We ran GGA-PBEsol on Zn2Al3 (No. 71) and found that its volume per atom is 15.5 Å³ per atom.